Calculated properties

1. Cs3 La1 Lu2 S6 (Cm): PBEsol (remark: doubtful) electron effective mass 0.54 electron masses